First-principles data

Cu6Zn2Ge (P-1), (1-11) surface by r²SCAN -> surface energy per unit area 1.08 J/m²
zinc titanium nitride (ZnTiN2) (Pna21) by r²SCANh -> total magnetic moment per atom 0.00 Bohr magnetons per atom